DFT results

| compound | space group | method | remark | E_form [eV atom⁻¹] |
|---|---|---|---|---|
| Cd7S4Te3 | Imm2, no. 44 | BLYP+D3(BJ) | doubtful: it includes the strain energy of another functional's geometry | -0.57 |
| LaPtGe | I41md | PET-OMat-S (machine-learned potential) | - | -1.10 |
| Rb2TiF4Cl2 | C2/m | DFT (LDA) | - | -2.98 |
| RbCuCl2 | P4/nmm | PET-OMat-S (machine-learned potential) | - | -1.29 |
| MgWF6 | Fm-3m, no. 225 | rSCAN | - | -2.94 |
| BaCo2C2 | I4/mmm, no. 139 | LAK | doubtful: it includes the strain energy of another functional's geometry | 0.20 |
| Sn2PbSi | P-6m2, no. 187 | DFT (LDA) | - | 0.19 |
| ScZrSi2Bi2 | P4mm, no. 99 | DFT-PBEsol | - | -0.46 |
| In2C3N6 | R-3c, no. 167 | r²SCAN+SOC | - | -0.07 |
| ScGaO3 | C2/m | SevenNet-0+D3(BJ) (machine-learned potential) | - | -2.56 |
| TiW2Sn | Ama2, no. 40 | revTPSS | doubtful: it includes the strain energy of another functional's geometry | -0.05 |
| Cs4Li4PoTe3 | I4mm, no. 107 | r²SCAN+D3(BJ) | doubtful: it includes the strain energy of another functional's geometry | -1.24 |
| Ca4Pd4ZnAg | C2/m | rev-vdW-DF2 | doubtful: it includes the strain energy of another functional's geometry | -0.66 |
| K2ThSnSeS3 | Pm, no. 6 | DFT-r2SCAN | - | -1.57 |
| WAl3 | P4/mmm | DFT-HSE06 | - | 0.05 |
| WRu2Cu | Fm-3m, no. 225 | DFT-HSE06 | - | 0.03 |
| K4ZnBiSb | R3m, no. 160 | PET-OMAD-S (machine-learned potential) | - | -0.38 |
| NaBe4As3 | R-3m, no. 166 | r²SCAN+rVV10 | doubtful: it includes the strain energy of another functional's geometry | -0.30 |
| In4AlAs4Sb | R3m | DFT-r2SCAN | - | -0.38 |
| PbCd2Te3 | Pmn21 | DFT (LDA) | doubtful: it includes the strain energy of another functional's geometry | -0.24 |
| Mg3ZnY2Si4 | Fmmm | DFT-r2SCAN | - | -0.41 |
| Be2ZnCdS4 | Pm, no. 6 | DFT-r2SCAN | - | -1.02 |
| ZrRu2In | Fm-3m | rSCAN | doubtful: it includes the strain energy of another functional's geometry | -0.46 |
| PbCd3S2Te2 | P3m1, no. 156 | DFT-PBEsol | - | -0.38 |
| Pt3Se6S2 | P1, no. 1 | MACE-MPA-0 (machine-learned potential) | - | -0.20 |
| Sn4AsIBr4 | Cm, no. 8 | DFT-PBEsol | - | -0.64 |
| BaMgNF | P4/nmm, no. 129 | WC | doubtful: it includes the strain energy of another functional's geometry | -1.85 |
| ScAu5 | P4/mmm | DFT-HSE06 | - | -0.40 |
| ordered Ta0.5Nb0.5Si2 | Cm, no. 8 | DFT-PBEsol | - | -0.16 |
| CuSiO3 | Pmma | rVV10 | not the ground state | -1.95 |
| InSiTe3 | C2/m, no. 12 | r²SCAN+SOC | doubtful: it includes the strain energy of another functional's geometry | -0.30 |
| SrLaAuSTe2 | Cmcm, no. 63 | PBEsol+D3 | doubtful: it includes the strain energy of another functional's geometry | -1.41 |